Crystal; Symmetry; System; Theory; Result
tetragonal ScFe2Ga4; I4/mmm, No. 139; pressure: 2 GPa; PBEsol+DMFT; "largest screened d-shell local moment in the paramagnetic phase 1.246 μ_B; maximum instantaneous local moment of a d shell 2.059 μ_B; quasiparticle mass renormalization 3.011"
tetragonal Ge2Sn3ZnO6; P4mm, No. 99; pressure: 2 GPa; r2SCAN+rVV10; CBM effective mass 0.35 m0
tetragonal K2NaLaF6; P4/mcc, No. 124; -; RS-DDH; calculated electronic band gap 9.54 eV
orthorhombic MgScNO; Pbcm, No. 57; -; r2SCAN; volume 12.3 Å3/atom